Compound & Space group & System & Functional & Remark & Result \\
\hline
3C-SiC & F-43m & Sn on C's site, charge +3, 3 unpaired electrons, no free-carrier scattering, 1e20 defects/cm³ & PBEsol (partly with r2SCAN force constants) + T-matrix and Boltzmann transport & the same calculation in r2SCAN missed its lab check on dopants that give free carriers; the defect's scattering is probably a little low; leaves out scattering by the defect's spin or reorientation; may not be converged in the phonon mesh; from a small supercell, whose images affect the defect strongly & reduction in lattice thermal conductivity at 300 K 67 %; increase in thermal resistivity at 300 K 4.1 m K/kW \\
beta-silicon nitride & - & zinc-on-silicon substitution, charge q = 0, 2S = 2, n_def = 1×10²⁰ cm⁻³, direction-averaged & r2SCAN + T-matrix and Boltzmann transport & this method missed its lab check; leaves out scattering by the defect's spin or reorientation; may not be converged in the phonon mesh; this method makes the pure crystal's conductivity far too high; a defect's relative effect may be much too large; the force constants are rough; sensitive to a small gap between the defect's levels & reduction in lattice thermal conductivity at 300 K 67 % \\
wurtzite zinc oxide & - & chromium-on-zinc substitution, q = +1, S = 3/2, n_def = 1×10²⁰ cm⁻³, without phonon–carrier scattering, orientational average & r2SCAN + T-matrix and Boltzmann transport & this method missed its lab check on dopants that give free carriers; the defect's scattering is probably a little low; leaves out scattering by the defect's spin or reorientation & reduction in lattice thermal conductivity at 300 K 29 %; increase in thermal resistivity at 300 K 8.5 m K/kW \\
periclase (magnesium oxide) & - & zirconium-on-magnesium substitution, q = +1, S = 1/2, n_def = 1 × 10²⁰ cm⁻³, no scattering by free electrons or holes & r2SCAN + T-matrix and Boltzmann transport & this method missed its lab check on dopants that give free carriers; the defect's scattering is probably a little low; leaves out scattering by the defect's spin or reorientation & reduction in lattice thermal conductivity at 300 K 28 %; increase in thermal resistivity at 300 K 7.3 m K/kW \\
zinc-blende GaSb & F-43m & Sn on Sb's site, charge -1, no free-carrier scattering, 1e20 defects/cm³ & PBEsol (partly with r2SCAN force constants) + T-matrix and Boltzmann transport & the same calculation in r2SCAN missed its lab check on dopants that give free carriers; the defect's scattering is probably a little low; the host's gap nearly or wholly closes in this functional & reduction in lattice thermal conductivity at 300 K 13 %; increase in thermal resistivity at 300 K 5.1 m K/kW \\
α-gallium oxide & - & sulfur-on-oxygen substitution, direction-averaged, at a neutral defect density of 1e20 cm^-3 & HSE06 (partly with r2SCAN force constants) + T-matrix and Boltzmann transport & the same calculation in r2SCAN missed its lab check & reduction in lattice thermal conductivity at 300 K 10 %; increase in thermal resistivity at 300 K 7.9 m K/kW \\
ZnInGaO4 & R3m & W on In's site, ordered model, charge +2, 1 unpaired electron, no free-carrier scattering, 1e20 defects/cm³, averaged over directions & r2SCAN + T-matrix and Boltzmann transport & this method missed its lab check on dopants that give free carriers; the defect's scattering is probably a little low; leaves out scattering by the defect's spin or reorientation; the change in the bonds probably reaches beyond the atoms calculated; the real, disordered material conducts heat much less well; probably a little high, from the phonon mesh & reduction in lattice thermal conductivity at 300 K 26 %; increase in thermal resistivity at 300 K 14 m K/kW \\
monoclinic hafnium oxide & - & arsenic at an interstitial site, direction-averaged, q = +3, n_def = 1e20 cm⁻³, carrier-phonon scattering not included & HSE06 (partly with r2SCAN force constants) + T-matrix and Boltzmann transport & the same calculation in r2SCAN missed its lab check on dopants that give free carriers; the defect's scattering is probably a little low; the host's anharmonic force constants fit less well than usual & reduction in lattice thermal conductivity at 300 K 27 %; increase in thermal resistivity at 300 K 28 m K/kW \\
rutile tin dioxide & P42/mnm, no. 136 & lanthanum-on-tin substitution, direction-averaged, q = -1, n_def = 1e20 cm⁻³, carrier-phonon scattering not included & r2SCAN + T-matrix and Boltzmann transport & this method missed its lab check on dopants that give free carriers; the defect's scattering is probably a little low & reduction in lattice thermal conductivity at 300 K 36 %; increase in thermal resistivity at 300 K 12 m K/kW \\